| crystal | symmetry | case | method | remark | defect formation energy [eV] |
|---|---|---|---|---|---|
| YSc3Al2N6 | C2/m | neutral Al-on-Sc antisite (site 2 of 2), 36-atom cell, from the pure elements | optB86b-vdW | doubtful: it includes the strain energy of another functional's geometry | 2.04 |
| cubic Zr-Ru-Fe-Sn compound ZrRuFeSn | F-43m, #216 | neutral Sn monovacancy (V_Sn), vs. pure elements, 32 atoms/cell | PBEsol | - | 5.41 |